Simulation summary

crystal	system	theory	remark	lower limit of log10 of the uptake rate on Ru(0001) over that on SiO2 (150 °C)	lower limit of log10 of the uptake rate on Ru(0001) over that on SiO2 (250 °C)	lower limit of log10 of the uptake rate on Ru(0001) over that on SiO2 (350 °C)	upper limit of log10 of the uptake rate on Ru(0001) over that on SiO2 (150 °C)	upper limit of log10 of the uptake rate on Ru(0001) over that on SiO2 (250 °C)	upper limit of log10 of the uptake rate on Ru(0001) over that on SiO2 (350 °C)
clean (0001) surface of ruthenium in comparison with amorphous SiO₂ bearing 4.1 OH per square nanometer	initial uptake of (benzene)(1,3-cyclohexadiene)ruthenium after the inhibitor bis(dimethylamino)dimethylsilane (100 Pa; a full layer wherever it stays), precursor at 10 Pa	transition-state theory on optB88-vdW//r²SCAN+rVV10 (no better than guessing on published processes)	r2SCAN+rVV10 missed its lab check on sticking probabilities; first steps on ideal surfaces, not a film's selectivity; one patch of a glass that a learned potential made; the limits are for a further step that takes 1 s or no time; the slab has a lower form; this approach missed its lab check on selectivity; uptake on Ru(0001) may be too high; uptake on SiO2 is rough	11.8	9.6	8.1	16.9	16.3	16.0